Simulation summary

tetragonal (P42/nmc) HfO2 with Ti on 3.12% of the cation sites, stress-free, one quasi-random Hf31TiO64 cell / r2SCAN+rVV10 / cell volume per cation: 32.90 Å3
Pd_Ru substitutional defect in amorphous Ru50Ta50, site average / r²SCAN (remark: this method missed its lab check; a learned potential made the glass; only 2 sites gave a value; sites were chosen for an easy hop of the host's atom) / ΔEa vs Ru self-diffusion, vacancy hop (barrier difference − binding): -0.27 eV
amorphous InGaZnO4 with a low mass density of 5.53 g cm⁻³, O atom (bonded to 1 In and 2 Ga at 1.82 to 2.20 Å), quenched structure 1, no defects / r²SCAN (remark: such values missed their lab check; a learned potential made the glass) / ¹⁷O QCC (C_Q): 6.33 MHz / quadrupolar asymmetry parameter ηQ: 0.73
clean Si(001)-(2×1), reaction Ga(C2H5)3(g) → Ga(C2H5)2* + C2H5* (dissociative adsorption; the two halves go to facing atoms of two dimer rows) at whichever two nearby dimer atoms give the lowest path (bare Si and bare Si), 2.36 nm² simulation cell / RPBE//r2SCAN+rVV10 (remark: not checked against measurements) / adsorption energy before reaction (negative if bound): 0.08 eV / E_rxn at the most stable site found (product vs. separated reactants): -1.75 eV
tetragonal PbTiO3(001) film (space group P4mm) between two short-circuited SrO-terminated SrRuO3(001) electrodes, 17 cation planes thick, ending in TiO2, cubic perovskite SrRuO3 strained to fit the film, abrupt single-domain model, with Hf in place of all the outermost cations at its top interface, polarized away from the top interface / LDA on r2SCAN+rVV10 geometries (remark: not checked against measurements; sensitive to spin; carriers spilled into the film in r2SCAN+rVV10, so barriers and fields reflect a pinned band edge, not the interface; sensitive to spin in the reference capacitor; carriers spilled into the film in r2SCAN+rVV10, so barriers and fields reflect a pinned band edge, not the interface in the reference capacitor) / n-type Schottky barrier shift at the top interface with respect to the stoichiometric case: -0.37 eV
near-interfacial H_i defect in an a-HfO2/a-In3GaZn2O8 stack, on the a-In3GaZn2O8 side, 3.0 Å from interface 1, bonds: 1 O at charge +1, 1 Ga and 1 In at charge -1, Fermi level at the valence band maximum of a-In3GaZn2O8, chemical potential from H2 molecules / HISS (remark: one site in one model; not checked against measurements) / defect formation energy E_f for q = +1: -3.42 eV / defect formation energy E_f for q = 0: 2.39 eV / defect formation energy E_f for q = -1: 4.40 eV
bare Ru(0001) surface, reaction Ru(dmbd)(CO)3 → Ru(dmbd)(CO)2* + CO* (Ru(dmbd)(CO)3 = tricarbonyl(2,3-dimethylbutadiene)ruthenium) at a full inhibitor layer of butanethiol (bound by BuSH → C4H9S* + ½ H2; 5.7 per nm²), supercell area 1.57 nm², p_gas = 10 Pa / transition-state theory on r2SCAN+rVV10 (remark: not checked against measurements; from a constrained structure, not a true saddle; other bonds change too; the inhibitors move aside, over an unknown barrier; the top may be a constrained point on the way into the layer; with estimated vibrations) / activation energy of the reaction from the adsorbed state, from the local Arrhenius slope at 250 °C: 3.63 eV / log10 of the forward prefactor in s⁻¹ at 250 °C, with the adsorbed state as the initial state: 11.7 / common logarithm of the forward reaction rate coefficient (per second, from the adsorbed state) at 250 °C: -23.3 / log10 of the fraction of impinging molecules that react at 250 °C: -37.9
antiparallel bilayer of MoSi2N4 in AbBcBbA CbBaBbC stacking, atomic planes listed from the bottom, A/B/C for anions and a/b/c for cations / rev-vdW-DF2 (remark: not checked against measurements) / ω_shear (rigid layers): 9.1 cm^-1 / interlayer breathing frequency ωLB in the rigid-layer model: 30.3 cm^-1